Calculated properties

- AgCu5F12 [P-1]: DFT-r2SCAN electron effective mass m* 17.00 m_0
- IrCe3I3 [I4_132, No. 214]: r2SCAN+rVV10 ⟨q_Bader⟩(Ce) 1.46 e, ⟨q_Bader⟩(Ir) -2.23 e, ⟨q_Bader⟩(I) -0.72 e
- ZnPt4Si3 [Pm, No. 6]: DFT-r2SCAN atomic volume 15 Å3/atom
- C14H28CoN2O16P4 [P-1, No. 2]: r2SCAN+rVV10 shifted to the HSE06 gap n(589 nm, E nearly ⊥ ac) 1.49, refractive index n for 589 nm light polarised at 18° to the c axis 1.59, index of refraction at 11° to the a-axis for a wavelength of 589 nm 1.62
- GaAu3Ca2 [Cm, No. 8]: DFT-r2SCAN real part of the dielectric constant at a wavelength of 633 nm -4.9, dielectric loss factor ε″ at 633 nm wavelength 12
- Ba2AgSi [Amm2]: DFT-r2SCAN average Bader volume of Ba 33.3 Å³, average Bader volume of Ag 33.7 Å³, average Bader volume of Si 36.5 Å³
- RuTa8 [I4/mmm, No. 139]: DFT-r2SCAN density of states at the Fermi energy including spin-orbit interaction 0.95 per eV per atom, cohesive energy with SOC 7.51 eV per atom
- Sc3ZrGa12 [P4/mmm]: DFT-r2SCAN plasma frequency ωp 6.10 eV, r.m.s. Fermi speed 8.28 ×10⁵ m/s, bulk resistivity × electron mean free path 12.0 ×10⁻¹⁶ Ω m², min. plasma freq. 6.04 eV, ωp,max 6.13 eV, figure of merit ρλ along the optimal transport axis 11.8 ×10⁻¹⁶ Ω m²
- Li3Ce2PaSe6 [C2/m]: DFT-r2SCAN density of states at the Fermi energy including spin-orbit interaction 0.50 per eV per atom
- ZnAg2K3F9 [C2/m, No. 12]: r2SCAN shifted to the HSE06 gap n(0) 4.72, high-frequency relative permittivity 22.3, refractive index at 589 nm 0.23, birefringence in the long-wavelength limit 1.577, 589 nm birefringence 0.160, direct absorption edge (α = 1 μm⁻¹) 0.21 eV
- Bi2Ba4S [C2/m, No. 12]: r2SCAN+rVV10 electron density-of-states effective mass 0.40 m_0, NC (300 K) 6.3e+18 cm^-3, energy separation to the next conduction band 0.66 eV, mh* 0.43 m_0, hole density-of-states effective mass 0.87 m_0, effective density of states in the valence band at 300 K 2e+19 cm^-3
- Nb5As4 [I4/m, No. 87]: DFT-r2SCAN imaginary dielectric function ε2 (interband only) at 3 eV 15, imaginary dielectric function ε2 (interband only) at 5 eV 11
- Sn2HgSr4 [R-3m, No. 166]: r2SCAN shifted to the HSE06 gap + spin-orbit coupling n(0) 4.32, high-frequency relative permittivity 18.7, refractive index at 589 nm 3.24, birefringence in the long-wavelength limit 0.110, 589 nm birefringence 0.066, direct absorption edge (α = 1 μm⁻¹) 0.80 eV
- PtNpSb [F-43m, No. 216]: DFT-r2SCAN E(VB) − E(VB−1) in the spin channel of the valence-band maximum 0.00 eV
- La4PNTe2 [P2/m, No. 10]: r2SCAN+rVV10 reflectance dip wavelength 710 nm, reflectivity at the dip wavelength 19 %
- AcYRb2S4 [P2/m, No. 10]: r2SCAN+rVV10 ⟨q_Bader⟩(Rb) 0.80 e, ⟨q_Bader⟩(Y) 2.05 e, ⟨q_Bader⟩(Ac) 2.05 e, ⟨q_Bader⟩(S) -1.43 e